## CsAuF6 [R-3]
r2SCAN+rVV10 results
average volume per atom: 16.8 A^3/atom

## LiPd₂In [I4/mmm]
r²SCAN results
average volume per atom: 15.5 A^3/atom

## LiTl₂LaCl₆ [Fm3̄m]
r2SCAN+rVV10 results
average volume per atom: 28.2 A^3/atom

## strontium mononitride [C2/m]
rev-vdW-DF2 results
average volume per atom: 21.0 A^3/atom